ordered fcc (L1_2) Ni3Pt at a degree of Pt richness of 1 by PBE (five facets) => Φ_avg 5.18 eV, work function variability 93 meV, surface stress (mean) 2.34 N/m
TlZrTeSe (P3m1) by r²SCAN+rVV10 => mean atomic volume 29.8 Å^3/atom